When CoSn2 (space group I4/mcm) is calculated with r²SCAN, the DOS within ~0.4 eV of EF is 0.509 states/eV per atom, the free-carrier plasma energy averaged over all directions is 4.667 eV, the bare in-plane plasma frequency ωp,ab is 5.021 eV, the intraband plasma energy for polarisation parallel to the c axis is 3.861 eV, the ρ0λ averaged over transport directions is 13.96 10⁻¹⁶ Ω m² and the basal-plane resistivity scaling figure of merit (ρ0λ) is 12.14 10⁻¹⁶ Ω m².

We ran WC on Fe6Sn3SiGe2 (space group Immm) and found that its DOS within ~0.4 eV of EF is 0.762 states/eV per atom.

When ZrVCoSi2 (space group I-4m2) is calculated with GGA-PBEsol, the DOS within ~0.4 eV of EF is 0.870 states/eV per atom, the spin polarization near EF is 10.51 %, the highest Γ-point phonon frequency of the simulation cell is 513.9 cm^-1 and the maximum site-projected spin moment is 0.813 μ_B.

We ran r²SCAN on MoAs2 (space group Pa-3) and found that its DOS within ~0.4 eV of EF is 0.656 states/eV per atom, its spin polarization near EF is 49.31 %, its maximum site-projected spin moment is 2.194 μ_B and its relative total energy (C2/m phase taken as zero) is 480.5 meV atom⁻¹.